r²SCAN gives HfTi4N5 [R-3m] a density of states within about 0.2 eV of the Fermi level of 0.405 states/eV per atom.

SCAN gives Sr2CdOsO6 [Fm-3m] a density of states within about 0.2 eV of the Fermi level of 0.387 states/eV per atom, a spin polarisation near the Fermi level of 100 % and a largest spin moment on one atom of 1.400 μB.

r²SCAN gives HfTiGe2 [Amm2] a density of states within about 0.2 eV of the Fermi level of 0.373 states/eV per atom and a mean Fermi velocity of 4.519 10⁵ m/s.

LAK gives ZrTi2N3 [P-3m1] (uniaxial strain ε = +1.5% along [0001]) a density of states within about 0.2 eV of the Fermi level of 0.369 states/eV per atom.